C1 In1 Nb1 Ti1 (space group P6̄m2)
functional: PET-OMat-S (machine-learned potential)
lowest zone-center optical phonon frequency (negative if imaginary): 64.57 cm-1

Cd1 H2 O2, isolated sheet
functional: DFT-PBE
conduction band minimum below the vacuum level: 2.0 eV

MnP, (100) film, about 10 Å thick
functional: DFT-PBEsol
work function Φ: 4.9 eV

In1 N2 Sc1 (space group P3̄m1), V_N× defect (next to 6 Sc), 36-atom cell, from the pure elements
functional: MACE-MPA-0 (machine-learned potential)
defect formation enthalpy ΔHf: 3.7 eV

L10 NiFe(1 0 1) slab, 10.1 Å film
functional: RPBE
remark: doubtful: it includes the strain energy of another functional's geometry
surface energy σ: 2.2 J m⁻²

CuAg3O2 (space group R-3m)
functional: DFT-PBE
ρ: 6.740 g/cm³
mean NN distance: 1.965 Å
lattice parameter along the a axis: 6.997 Å
unit-cell edge length c: 7.306 Å
average bond length from Cu to its 2 closest atoms: 1.819 Å
average bond length from Ag to its 2 closest atoms: 2.112 Å

I2 In1 P2 V1 (space group P6̄m2), Cl_I defect, 1 in 8
functional: PBE+D3(BJ)
N(E) within ~0.4 eV of EF: 0.505 states/eV per atom

Cd5 S4 Se1 (space group R3m)
functional: DFT-r2SCAN
cell volume per atom: 26 Å^3/atom

Ge5 N8 Si1 (space group R3̄m)
functional: DFT-HSE06
calculated largest eigenvalue gap in the neighborhood of the Fermi level: 3.483 eV
calculated E_gap (HOMO-LUMO): 3.483 eV

wurtzite boron nitride(112̄0) slab, 12.8 Å film
functional: DFT-r2SCAN
valence band maximum below the vacuum level: 6.9 eV

Au2 Ca2 Pb1(1 0 0) slab (space group P4/mbm), 7.9 Å film
functional: DFT-PBEsol
mean NN distance: 2.939 Å
vertical distance between the film's topmost and bottommost nuclei: 6.249 Å
separation of the closest pair of atoms: 2.853 Å

beta-MgPd₃
functional: MACE-MPA-0 (machine-learned potential)
formation enthalpy: -0.5 eV atom⁻¹